Computed values

compound & system & functional & remark & result \\
\hline
amorphous indium zinc oxide with an atomic In:Zn ratio of 2:1 & O atom (bonded to 2 In and 2 Zn; 2.98 Å from the defect) at interstitial H (charge -1; as a hydroxyl; nearest metals Zn at 2.4 Å, In at 2.6 Å, In at 2.7 Å, Zn at 2.8 Å and In at 2.9 Å) & DFT (r2SCAN) & not checked against measurements; a learned potential made the glass; it may ionize in a larger cell; metals trap two of the electrons, and in HSE06 such forms are almost never as stable as charge +1; includes a lasting rearrangement of the glass; without the cell's charged background, about 0.2 eV higher per unit of positive charge; with the core hole its sign may differ & initial-state O 1s binding-energy shift (relative to its element's mean in the defect-free film) 0.38 eV; initial-state O 1s binding-energy shift (relative to the same atom without the defect) 0.24 eV \\
amorphous indium gallium oxide with an atomic In:Ga ratio of 2:1 & O atom (bonded to 2 In and 1 Ga; to 2 In and 2 Ga without the defect; 3.25 Å from the defect) at interstitial H (charge +1; as a hydroxyl; nearest metals In at 2.6 Å, Ga at 2.6 Å, In at 2.7 Å, In at 2.8 Å and In at 3.5 Å) & DFT (r2SCAN) & not checked against measurements; a learned potential made the glass; without the cell's charged background, about 0.2 eV higher per unit of positive charge; with the core hole its sign may differ & initial-state O 1s binding-energy shift (relative to its element's mean in the defect-free film) 0.25 eV; initial-state O 1s binding-energy shift (relative to the same atom without the defect) 0.12 eV \\
amorphous multicomponent oxide with In, Ga and Zn cations in a mole ratio of 1:1:4 & O atom (bonded to 1 In, 2 Ga and 1 Zn; to 1 In, 1 Ga and 1 Zn without the defect; 3.76 Å from the defect) at an O vacancy (charge +2; the missing O was bonded to 1 In, 1 Ga and 2 Zn; nearest metals Zn at 2.6 Å, In at 2.6 Å, Ga at 2.7 Å, Zn at 2.8 Å and Ga at 3.2 Å) & DFT (r2SCAN) & not checked against measurements; a learned potential made the glass; without the cell's charged background, about 0.2 eV higher per unit of positive charge; with the core hole its sign may differ & initial-state O 1s binding-energy shift (relative to its element's mean in the defect-free film) 0.09 eV; initial-state O 1s binding-energy shift (relative to the same atom without the defect) 0.34 eV \\
amorphous gallium zinc oxide with an atomic Ga:Zn ratio of 2:1 & O atom (bonded to 1 Ga and 2 Zn; 2.95 Å from the defect) at an O vacancy (charge 0; the missing O was bonded to 2 Ga and 1 Zn; nearest metals Ga at 1.2 Å, Ga at 1.5 Å, Zn at 2.7 Å, Ga at 3.5 Å and Zn at 3.6 Å) & DFT (r2SCAN) & not checked against measurements; a learned potential made the glass; includes a lasting rearrangement of the glass; with the core hole its sign may differ & initial-state O 1s binding-energy shift (relative to its element's mean in the defect-free film) -0.44 eV; initial-state O 1s binding-energy shift (relative to the same atom without the defect) 0.31 eV \\
amorphous In-Ga-Zn oxide (In:Ga:Zn = 2:3:1) & O atom (bonded to 1 In and 2 Ga; 3.28 Å from the defect) at an O vacancy (charge 0; the missing O was bonded to 1 In and 2 Ga; nearest metals Ga at 1.6 Å, In at 1.7 Å, Ga at 2.8 Å, Ga at 3.2 Å and Ga at 3.6 Å) & DFT (r2SCAN) & not checked against measurements; a learned potential made the glass; includes a lasting rearrangement of the glass; with the core hole its sign may differ & initial-state O 1s binding-energy shift (relative to its element's mean in the defect-free film) 0.41 eV; initial-state O 1s binding-energy shift (relative to the same atom without the defect) 0.44 eV \\
amorphous multicomponent oxide with In, Ga and Zn cations in a mole ratio of 3:1:1 & O atom (bonded to 3 In and 1 Ga; 3.14 Å from the defect) at an O vacancy holding one H (charge -1; as H on metal; the missing O was bonded to 4 In; nearest metals In at 2.2 Å, In at 2.3 Å, In at 2.5 Å, In at 2.6 Å and Ga at 3.5 Å) & DFT (r2SCAN) & not checked against measurements; a learned potential made the glass; it may ionize in a larger cell; metals trap two of the electrons, and in HSE06 such forms are almost never as stable as charge +1; without the cell's charged background, about 0.2 eV higher per unit of positive charge; with the core hole its sign may differ & initial-state O 1s binding-energy shift (relative to its element's mean in the defect-free film) 0.18 eV; initial-state O 1s binding-energy shift (relative to the same atom without the defect) 0.03 eV \\
amorphous indium gallium oxide with an atomic In:Ga ratio of 1:5 & O atom (bonded to 3 Ga; 3.92 Å from the defect) at an O vacancy (charge +2; the missing O was bonded to 3 Ga; nearest metals Ga at 1.6 Å, Ga at 2.0 Å, Ga at 2.1 Å, In at 2.9 Å and Ga at 3.6 Å) & DFT (r2SCAN) & not checked against measurements; a learned potential made the glass; without the cell's charged background, about 0.2 eV higher per unit of positive charge; with the core hole its sign may differ & initial-state O 1s binding-energy shift (relative to its element's mean in the defect-free film) 0.96 eV; initial-state O 1s binding-energy shift (relative to the same atom without the defect) 0.66 eV \\
low-density a-InGaZnO4 (ρ = 5.53 g/cm³) & O atom (bonded to 1 In and 2 Ga; 2.84 Å from the defect) at interstitial H (charge +1; as a hydroxyl; nearest metals In at 2.7 Å, In at 2.8 Å, In at 3.0 Å, Ga at 3.2 Å and Ga at 3.3 Å) & DFT (r2SCAN) & not checked against measurements; a learned potential made the glass; includes a lasting rearrangement of the glass; without the cell's charged background, about 0.2 eV higher per unit of positive charge; with the core hole its sign may differ & initial-state O 1s binding-energy shift (relative to its element's mean in the defect-free film) 0.26 eV; initial-state O 1s binding-energy shift (relative to the same atom without the defect) 0.10 eV \\
amorphous gallium zinc oxide with an atomic Ga:Zn ratio of 1:5 & O atom (bonded to 1 Ga and 3 Zn; 3.93 Å from the defect) at interstitial H (charge -1; as H on metal; nearest metals Zn at 1.6 Å, Zn at 1.8 Å, Zn at 3.0 Å, Zn at 3.0 Å and Zn at 3.2 Å) & DFT (r2SCAN) & not checked against measurements; a learned potential made the glass; usually not the lowest form at this charge; without the cell's charged background, about 0.2 eV higher per unit of positive charge; with the core hole its sign may differ & initial-state O 1s binding-energy shift (relative to its element's mean in the defect-free film) -0.22 eV; initial-state O 1s binding-energy shift (relative to the same atom without the defect) -0.18 eV \\
amorphous multicomponent oxide with In, Ga and Zn cations in a mole ratio of 3:2:1 & O atom (neighbours Ga at 1.88 Å (which has 4 O), Zn at 2.07 Å (4 O), In at 2.10 Å (4 O), Zn at 2.49 Å (5 O); 2.48 Å from the defect) at an O vacancy (charge +2; the missing O was bonded to 1 In, 1 Ga and 2 Zn; nearest metals In at 2.2 Å, Zn at 2.3 Å, Ga at 2.5 Å, Zn at 2.6 Å and In at 3.6 Å) & DFT (r2SCAN) & not checked against measurements; a learned potential made the glass; includes a lasting rearrangement of the glass; without the cell's charged background, about 0.2 eV higher per unit of positive charge; with the core hole its sign may differ & initial-state O 1s binding-energy shift (relative to its element's mean in the defect-free film) 1.26 eV; initial-state O 1s binding-energy shift (relative to the same atom without the defect) 0.71 eV \\
amorphous In-Ga-Zn oxide (In:Ga:Zn = 5:1:6) & O atom (bonded to 2 In and 2 Zn; 3.40 Å from the defect) at interstitial H (charge -1; as a hydroxyl; nearest metals Zn at 2.3 Å, In at 2.5 Å, Ga at 2.8 Å, In at 3.0 Å and Zn at 3.2 Å) & DFT (r2SCAN) & not checked against measurements; a learned potential made the glass; it may ionize in a larger cell; metals trap two of the electrons, and in HSE06 such forms are almost never as stable as charge +1; includes a lasting rearrangement of the glass; without the cell's charged background, about 0.2 eV higher per unit of positive charge; with the core hole its sign may differ & initial-state O 1s binding-energy shift (relative to its element's mean in the defect-free film) 0.39 eV; initial-state O 1s binding-energy shift (relative to the same atom without the defect) 0.12 eV \\
amorphous multicomponent oxide with In, Ga and Zn cations in a mole ratio of 10:1:1 & O atom (bonded to 3 In and 1 Zn; 3.27 Å from the defect) at interstitial H (charge +1; as a hydroxyl; nearest metals Zn at 2.5 Å, In at 2.8 Å, In at 2.9 Å, In at 2.9 Å and In at 3.0 Å) & DFT (r2SCAN) & not checked against measurements; a learned potential made the glass; without the cell's charged background, about 0.2 eV higher per unit of positive charge; with the core hole its sign may differ & initial-state O 1s binding-energy shift (relative to its element's mean in the defect-free film) 0.15 eV; initial-state O 1s binding-energy shift (relative to the same atom without the defect) -0.11 eV \\
amorphous gallium zinc oxide with an atomic Ga:Zn ratio of 5:1 & O atom (bonded to 2 Ga and 1 Zn; 3.74 Å from the defect) at an O vacancy holding one H (charge -1; as H on metal; the missing O was bonded to 3 Ga; nearest metals Ga at 1.9 Å, Ga at 2.0 Å, Ga at 2.5 Å, Ga at 2.9 Å and Zn at 3.0 Å) & DFT (r2SCAN) & not checked against measurements; a learned potential made the glass; metals trap two of the electrons; includes a lasting rearrangement of the glass; without the cell's charged background, about 0.2 eV higher per unit of positive charge; with the core hole its sign may differ & initial-state O 1s binding-energy shift (relative to its element's mean in the defect-free film) -0.38 eV; initial-state O 1s binding-energy shift (relative to the same atom without the defect) -0.18 eV \\
amorphous multicomponent oxide with In, Ga and Zn cations in a mole ratio of 1:3:6 & O atom (of a hydroxyl; neighbours Ga at 1.92 Å (which has 4 O), Zn at 1.98 Å (4 O); H at 0.980 Å; 0.98 Å from the defect) at interstitial H (charge -1; as a hydroxyl; nearest metals Zn at 2.4 Å, Ga at 2.4 Å, Ga at 2.6 Å, Ga at 2.8 Å and Zn at 3.1 Å) & DFT (r2SCAN) & not checked against measurements; a learned potential made the glass; metals trap two of the electrons, and in HSE06 such forms are almost never as stable as charge +1; without the cell's charged background, about 0.2 eV higher per unit of positive charge; with the core hole its sign may differ & initial-state O 1s binding-energy shift (relative to its element's mean in the defect-free film) 0.78 eV; initial-state O 1s binding-energy shift (relative to the same atom without the defect) 0.13 eV \\
amorphous Ga-Zn oxide (Ga:Zn = 1:2) & O atom (bonded to 4 Zn; 3.38 Å from the defect) at interstitial H (charge -1; as H on metal; nearest metals Zn at 1.6 Å, Zn at 1.7 Å, Zn at 2.3 Å, Zn at 2.5 Å and Ga at 2.9 Å) & DFT (r2SCAN) & not checked against measurements; a learned potential made the glass; usually not the lowest form at this charge; without the cell's charged background, about 0.2 eV higher per unit of positive charge; with the core hole its sign may differ & initial-state O 1s binding-energy shift (relative to its element's mean in the defect-free film) -0.19 eV; initial-state O 1s binding-energy shift (relative to the same atom without the defect) 0.02 eV \\
amorphous In-Zn oxide (In:Zn = 1:2) & O atom (bonded to 2 In and 2 Zn; 3.30 Å from the defect) at an O vacancy (charge 0; the missing O was bonded to 1 In and 2 Zn; nearest metals Zn at 1.6 Å, Zn at 1.6 Å, In at 1.9 Å, Zn at 3.3 Å and Zn at 3.4 Å) & DFT (r2SCAN) & not checked against measurements; a learned potential made the glass; with the core hole its sign may differ & initial-state O 1s binding-energy shift (relative to its element's mean in the defect-free film) 0.33 eV; initial-state O 1s binding-energy shift (relative to the same atom without the defect) 0.01 eV \\
amorphous gallium zinc oxide with an atomic Ga:Zn ratio of 1:1 & O atom (bonded to 2 Ga and 1 Zn; 3.25 Å from the defect) at an O vacancy holding two H (charge 0; as two H on metals; the missing O was bonded to 2 Ga and 1 Zn; nearest metals Ga at 1.8 Å, Ga at 2.1 Å, Zn at 2.1 Å, Ga at 3.5 Å and Zn at 3.7 Å) & DFT (r2SCAN) & not checked against measurements; a learned potential made the glass; with the core hole its sign may differ & initial-state O 1s binding-energy shift (relative to its element's mean in the defect-free film) -0.40 eV; initial-state O 1s binding-energy shift (relative to the same atom without the defect) -0.06 eV \\
amorphous indium gallium oxide with an atomic In:Ga ratio of 1:1 & O atom (bonded to 3 Ga; 2.68 Å from the defect) at an O vacancy holding one H (charge +1; as H on metal; the missing O was bonded to 1 In and 2 Ga; nearest metals Ga at 1.9 Å, Ga at 1.9 Å, In at 2.4 Å, In at 3.4 Å and Ga at 3.5 Å) & DFT (r2SCAN) & not checked against measurements; a learned potential made the glass; without the cell's charged background, about 0.2 eV higher per unit of positive charge; with the core hole its sign may differ & initial-state O 1s binding-energy shift (relative to its element's mean in the defect-free film) 1.36 eV; initial-state O 1s binding-energy shift (relative to the same atom without the defect) 0.38 eV \\
amorphous indium gallium oxide with an atomic In:Ga ratio of 1:2 & O atom (bonded to 1 In and 3 Ga; to 1 In and 2 Ga without the defect; 2.74 Å from the defect) at an O vacancy (charge +2; the missing O was bonded to 3 Ga; nearest metals Ga at 1.9 Å, Ga at 2.2 Å, Ga at 2.6 Å, In at 2.8 Å and Ga at 3.1 Å) & DFT (r2SCAN) & not checked against measurements; a learned potential made the glass; includes a lasting rearrangement of the glass; without the cell's charged background, about 0.2 eV higher per unit of positive charge; with the core hole its sign may differ & initial-state O 1s binding-energy shift (relative to its element's mean in the defect-free film) 0.17 eV; initial-state O 1s binding-energy shift (relative to the same atom without the defect) 0.22 eV \\
amorphous multicomponent oxide with In, Ga and Zn cations in a mole ratio of 1:1:2 & O atom (bonded to 1 In, 1 Ga and 1 Zn; 3.75 Å from the defect) at interstitial H (charge -1; as H on metal; nearest metals Ga at 1.7 Å, Zn at 1.8 Å, Zn at 2.3 Å, Ga at 2.4 Å and Ga at 3.5 Å) & DFT (r2SCAN) & not checked against measurements; a learned potential made the glass; usually not the lowest form at this charge; without the cell's charged background, about 0.2 eV higher per unit of positive charge; with the core hole its sign may differ & initial-state O 1s binding-energy shift (relative to its element's mean in the defect-free film) -0.29 eV; initial-state O 1s binding-energy shift (relative to the same atom without the defect) 0.08 eV \\
amorphous multicomponent oxide with In, Ga and Zn cations in a mole ratio of 1:2:1 & O atom (bonded to 2 Ga and 1 Zn; 2.91 Å from the defect) at an O vacancy holding one H (charge +1; as H on metal; the missing O was bonded to 1 In and 2 Ga; nearest metals Ga at 1.8 Å, Ga at 2.2 Å, In at 3.3 Å, In at 3.4 Å and Ga at 3.5 Å) & DFT (r2SCAN) & not checked against measurements; a learned potential made the glass; without the cell's charged background, about 0.2 eV higher per unit of positive charge; with the core hole its sign may differ & initial-state O 1s binding-energy shift (relative to its element's mean in the defect-free film) -0.30 eV; initial-state O 1s binding-energy shift (relative to the same atom without the defect) 0.04 eV \\
amorphous multicomponent oxide with In, Ga and Zn cations in a mole ratio of 1:3:2 & O atom (bonded to 2 In and 2 Ga; to 2 In and 1 Ga without the defect; 3.13 Å from the defect) at interstitial H (charge +1; as a hydroxyl; nearest metals Zn at 2.3 Å, In at 2.6 Å, Ga at 2.8 Å, Zn at 2.9 Å and Ga at 2.9 Å) & DFT (r2SCAN) & not checked against measurements; a learned potential made the glass; includes a lasting rearrangement of the glass; without the cell's charged background, about 0.2 eV higher per unit of positive charge; with the core hole its sign may differ & initial-state O 1s binding-energy shift (relative to its element's mean in the defect-free film) 0.04 eV; initial-state O 1s binding-energy shift (relative to the same atom without the defect) -0.16 eV \\
amorphous indium zinc oxide with an atomic In:Zn ratio of 5:1 & O atom (bonded to 4 In; 3.69 Å from the defect) at two interstitial H from a split H2 (charge 0; as one H on metal and a hydroxyl; the metals nearest to either H are In at 1.8 Å, Zn at 2.3 Å, In at 2.6 Å, In at 2.8 Å and In at 3.2 Å) & DFT (r2SCAN) & not checked against measurements; a learned potential made the glass; with the core hole its sign may differ & initial-state O 1s binding-energy shift (relative to its element's mean in the defect-free film) -0.16 eV; initial-state O 1s binding-energy shift (relative to the same atom without the defect) 0.04 eV \\
amorphous In-Ga-Zn oxide (In:Ga:Zn = 2:1:2) & O atom (bonded to 2 In and 2 Zn; to 1 In and 2 Zn without the defect; 2.72 Å from the defect) at interstitial H (charge -1; as H on metal; nearest metals Zn at 1.7 Å, Zn at 1.7 Å, In at 3.2 Å, In at 3.2 Å and Zn at 3.5 Å) & DFT (r2SCAN) & not checked against measurements; a learned potential made the glass; usually not the lowest form at this charge; without the cell's charged background, about 0.2 eV higher per unit of positive charge; with the core hole its sign may differ & initial-state O 1s binding-energy shift (relative to its element's mean in the defect-free film) -0.20 eV; initial-state O 1s binding-energy shift (relative to the same atom without the defect) 0.28 eV \\
amorphous In-Ga-Zn oxide (In:Ga:Zn = 1:4:1) & O atom (bonded to 3 Ga; 3.02 Å from the defect) at an O vacancy (charge +2; the missing O was bonded to 2 Ga and 1 Zn; nearest metals Zn at 2.0 Å, Ga at 2.3 Å, Ga at 2.6 Å, In at 3.0 Å and Ga at 3.7 Å) & DFT (r2SCAN) & not checked against measurements; a learned potential made the glass; includes a lasting rearrangement of the glass; without the cell's charged background, about 0.2 eV higher per unit of positive charge; with the core hole its sign may differ & initial-state O 1s binding-energy shift (relative to its element's mean in the defect-free film) -0.14 eV; initial-state O 1s binding-energy shift (relative to the same atom without the defect) 0.14 eV \\
amorphous In-Ga-Zn oxide (In:Ga:Zn = 5:1:3) & O atom (bonded to 2 In and 1 Ga; 3.10 Å from the defect) at an O vacancy holding one H (charge +1; as H on metal; the missing O was bonded to 4 In; nearest metals In at 2.0 Å, In at 2.0 Å, In at 2.3 Å, In at 3.6 Å and In at 3.6 Å) & DFT (r2SCAN) & not checked against measurements; a learned potential made the glass; without the cell's charged background, about 0.2 eV higher per unit of positive charge; with the core hole its sign may differ & initial-state O 1s binding-energy shift (relative to its element's mean in the defect-free film) -0.31 eV; initial-state O 1s binding-energy shift (relative to the same atom without the defect) 0.13 eV \\
amorphous In-Ga-Zn oxide (In:Ga:Zn = 4:1:1) & O atom (bonded to 3 In; 2.75 Å from the defect) at an O vacancy (charge +2; the missing O was bonded to 3 In; nearest metals In at 2.3 Å, In at 2.4 Å, In at 2.8 Å, In at 3.6 Å and In at 3.6 Å) & DFT (r2SCAN) & not checked against measurements; a learned potential made the glass; includes a lasting rearrangement of the glass; without the cell's charged background, about 0.2 eV higher per unit of positive charge; with the core hole its sign may differ & initial-state O 1s binding-energy shift (relative to its element's mean in the defect-free film) -0.17 eV; initial-state O 1s binding-energy shift (relative to the same atom without the defect) 0.39 eV \\
amorphous multicomponent oxide with In, Ga and Zn cations in a mole ratio of 2:1:1 & O vacancy holding two H (charge 0) & DFT (r2SCAN) & not checked against measurements; a learned potential made the glass; with the core hole its sign may differ; some sites include a lasting rearrangement of the glass & initial-state O 1s binding-energy shift (averaged over the O within 4 Å of the defect, relative to the same atoms without it, mean over 8 sites) 0.02 eV; initial-state O 1s binding-energy shift (averaged over the O within 4 Å of the defect, relative to the same atoms without it, lowest of 8 sites) -0.20 eV; initial-state O 1s binding-energy shift (averaged over the O within 4 Å of the defect, relative to the same atoms without it, highest of 8 sites) 0.16 eV; scatter (1σ) of the initial-state O 1s binding-energy shift (among 8 sites, each averaged over the O within 4 Å of the defect, relative to the same atoms without it) 0.12 eV \\
amorphous Ga2O3 & O atom (neighbours Ga at 1.79 Å (which has 4 O), Ga at 1.87 Å (5 O), Ga at 1.99 Å (6 O)), defect-free, quenched sample 6 & DFT (r2SCAN) & not checked against measurements; a learned potential made the glass & initial-state O 1s binding-energy shift (relative to its element's mean in the defect-free film) -0.14 eV \\
In2O3 in the amorphous state & O atom (bonded to 3 In; 3.85 Å from the defect) at an O vacancy holding one H (charge -1; as H on metal; the missing O was bonded to 3 In; nearest metals In at 1.7 Å, In at 1.9 Å, In at 2.2 Å, In at 3.3 Å and In at 3.7 Å) & DFT (r2SCAN) & not checked against measurements; a learned potential made the glass; the structure isn't a minimum in HSE06; it may ionize in a larger cell; metals trap two of the electrons, and in HSE06 such forms are almost never as stable as charge +1; without the cell's charged background, about 0.2 eV higher per unit of positive charge; with the core hole its sign may differ & initial-state O 1s binding-energy shift (relative to its element's mean in the defect-free film) -0.55 eV; initial-state O 1s binding-energy shift (relative to the same atom without the defect) -0.10 eV \\
amorphous multicomponent oxide with In, Ga and Zn cations in a mole ratio of 2:1:3 & O atom (bonded to 1 In, 1 Ga and 2 Zn; 2.64 Å from the defect) at an O vacancy holding one H (charge -1; as H on metal; the missing O was bonded to 2 In and 1 Ga; nearest metals In at 1.9 Å, Ga at 1.9 Å, In at 2.4 Å, Zn at 2.6 Å and Zn at 3.3 Å) & DFT (r2SCAN) & not checked against measurements; a learned potential made the glass; it may ionize in a larger cell; metals trap two of the electrons, and in HSE06 such forms are almost never as stable as charge +1; without the cell's charged background, about 0.2 eV higher per unit of positive charge; with the core hole its sign may differ & initial-state O 1s binding-energy shift (relative to its element's mean in the defect-free film) -0.25 eV; initial-state O 1s binding-energy shift (relative to the same atom without the defect) 0.11 eV \\